orthorhombic ordered LaMg0.25Zn0.75 (Pmmm)
functional: r2SCAN meta-GGA
remark: metallic, and in good metals electrons carry most of the heat
B/G: 1.83
compressional wave velocity: 3.62 km s⁻¹
shear wave velocity: 2.04 km s⁻¹
mean sound velocity vm: 2.27 km s⁻¹
Debye temperature TD: 224 K
minimum lattice contribution to the thermal conductivity: 0.47 W/m-K

monoclinic Li5BiSi2O8 (C2)
functional: r2SCAN meta-GGA
ΔE_hull: 79 meV per atom
E_coh per atom: 5.02 eV/atom
crystallographic density Dx: 3.88 g cm⁻³
formation energy with SOC: -2.349 eV/atom

tetragonal La2MgNi3As4 (P-4m2)
functional: r2SCAN meta-GGA
bulk modulus B0: 101 GPa

orthorhombic Ba2Pd5Ge4 (Fmmm)
functional: r2SCAN meta-GGA
formation energy per atom: -0.66 eV/atom

triclinic C15H13Cl2NO2 (P-1)
functional: r2SCAN+rVV10
DOS effective mass md* of the conduction band: 2.6 m0
effective density of states in the conduction band at 300 K: 1e+20 cm^-3
E_CB2 − E_CB1: 0.19 eV
hole mass: 38 m0
hole DOS effective mass: 12 m0
effective DOS Nv (T = 300 K): 1.1e+21 cm^-3

ScAl2Ge (I4/mmm)
functional: r2SCAN meta-GGA
maximum ρλ over the transport axes: 14.4 ×10⁻¹⁶ Ω m²

orthorhombic LaCuO3 (Pbcm)
functional: HSE06 hybrid DFT
computed band-gap energy: 2.38 eV

orthorhombic SrCo3(PO4)3 (Imma)
functional: r2SCAN+U
elastic stiffness constant C11: 226 GPa
elastic stiffness constant C12: 80.6 GPa
elastic stiffness constant C13: 71.1 GPa
elastic stiffness constant C22: 202 GPa
elastic stiffness constant C23: 63.1 GPa
elastic stiffness constant C33: 201 GPa

orthorhombic RbZnNpTe3 (Cmcm)
functional: r2SCAN+rVV10 shifted to the HSE06 gap
refractive index n (λ → ∞): 2.58
electronic part of the relative permittivity (εel): 6.68
refractive index at a wavelength of 589 nm: 2.61
birefringence Δn at long wavelengths: 0.332
birefringence (λ = 589 nm): 0.528
absorption threshold for vertical transitions at α = 1 μm⁻¹: 1.63 eV

tetragonal Nd4Ni3O8 (I4/mmm)
functional: r2SCAN+U
M_tot (excl. 4f): 0.00 μB per formula unit

Ni6GaSn (P4/mmm)
functional: r2SCAN meta-GGA
maximum spin moment within an atomic sphere: 0.52 μ_B

hexagonal Y5Si3H (P63/mcm)
functional: r2SCAN meta-GGA
ħω_p (intraband, unscreened): 2.14 eV
smallest principal value of unscreened ħω_p: 1.81 eV
position of the lowest plasmon resonance: 14.66 eV
solar absorptance at zero transmittance: 55 %
visible light transmission (VLT) through a 10 nm film: 29 %
hyperbolic window width: 0.00 eV